DFT results

We ran r2SCAN on monoclinic Ru2Cu3Al5 in C2/m and found that its mean distance from Ru to its 12 nearest neighbours is 2.664 Å.